Simulation summary

compound & symmetry & case & functional & remark & result \\
\hline
K₃WS₄ (001) & I4̄3m, cubic & 15.2 Å film & WC & - & WF 3.07 eV \\
WPt₆In & P4/mmm, tetragonal & Pt_W⁰, 32-atom cell, from the pure elements & DFT (PBEsol) & - & E_f 0.24 eV \\
Hf₃Ti₂S₄Se₆ & - & Vac_Ti⁰ (next to 4 S and 2 Se) in a sheet, 30-atom cell & DFT (r2SCAN) & - & computed HOMO-LUMO gap 0.000 eV \\
HCdOF & - & (010) film, about 11 Å thick (on the ordered crystal's own axes), with Br for the outermost F & DFT (PBEsol) & - & electron affinity χ 5.12 eV \\
Sn3PbSe2Te2 & Imm2 & - & hybrid DFT (HSE06) & - & computed band-gap energy 0.21 eV \\
Au2SnSb & R3m & (11-20) surface, 8.3 Å film & DFT (PBEsol) & - & γ_surf 0.48 J m-2 \\
CsKZnSn (010) & Ama2, orthorhombic & 12.3 Å film & DFT-LDA & - & WF 2.47 eV \\
GaAl₅As₃Sb₃ & Cm, monoclinic & Vac_Sb⁰ (site 3 of 3), 24-atom cell & DFT (r2SCAN) & - & average outward displacement of the defect's nearest neighbors -0.185 Å; maximum change in position of a host atom 0.557 Å \\
Y4C5 & Pbam & Zr substituting for Y (5-fold site), 1 in 16 & DFT (r2SCAN) & - & substitution energy -0.51 eV \\
V₃C (010) & Cmcm, orthorhombic & 12.6 Å film & r²SCAN+rVV10 & - & N(E) within ~0.2 eV of E_F 0.734 states/eV per atom \\
1T-titanium diselenide & - & - & vdW-DF3-opt1 & - & N(E) within ~0.4 eV of E_F 0.354 states/eV per atom \\
ZrPd2O6 & P-31m & (11-20) surface, 10.2 Å film & AM05 & - & computed band-gap energy 0.24 eV \\
VMoRu (100) & P4/nmm, tetragonal & 6.0 Å film & hybrid DFT (HSE06) & - & N(E) within ~0.2 eV of E_F 0.620 states/eV per atom \\
Zn₅S₄Te (100) & I4̄, tetragonal & 17.4 Å film & PBEsol+D3 & doubtful: it includes the strain energy of another functional's geometry & γ_surf 1.24 J m-2 \\
Nb₃W₅ & Im3̄m, cubic & - & hybrid DFT (HSE06) & - & N(E) within ~0.4 eV of E_F 0.440 states/eV per atom \\
Cd2SnSiAs4 & I-42m & Ga substituting for Cd, 1 in 8 & DFT (PBEsol) & - & N(E) within ~0.4 eV of E_F 0.150 states/eV per atom \\
BaSrSi (100) & Pnma, orthorhombic & 12.6 Å film & DFT (PBEsol) & doubtful: the gap is so narrow that the bands may be crossed or inverted & computed E_g^dir 0.045 eV \\
Hf₃FeN & Cmcm, orthorhombic & Al_Fe, 1 in 6 & hybrid DFT (HSE06) & - & N(E) within ~0.4 eV of E_F 0.376 states/eV per atom \\
BaSr₃Sn₂Te₆ & P1, triclinic & - & DFT (PBEsol) & - & mixing energy relative to Ba₂SnTe₃ and Sr₂SnTe₃ in the C2/c structure 5.037 meV/atom; m_h* (harmonic average over directions) 0.672 m_0 \\
Ta₂Co₂AlSb (110) & I4̄2d, tetragonal & 10.2 Å film & DFT (r2SCAN) & - & E_vac − E_VBM 4.34 eV \\
Sr2MnTe2F2 & P-4m2 & neutral Sr-on-Mn antisite, 28-atom cell & mBEEF & - & M_tot per cell 5 μ_B; maximum atom-resolved spin moment 4.363 μ_B \\
Cs₂TiP₂ & Ibam, orthorhombic & Vac_Cs⁰, 30-atom cell, from the pure elements & DFT (r2SCAN) & - & E_f 1.93 eV \\
Mg3IrO6 & R-3 & Os substituting for Ir (site 2 of 2), 1 in 4 & DFT (r2SCAN) & not the ground state & unit-cell edge length a 8.579 Å; lattice parameter c 10.20 Å; average of the 6 shortest interatomic distances from the doping site 1.891 Å; lattice volume change on a per-atom basis -0.013 % \\
Rb₂NiSb₂ & - & (100)-oriented film, about 7 Å thick (on the ordered crystal's own axes) & DFT-LDA & - & electron affinity χ 2.20 eV \\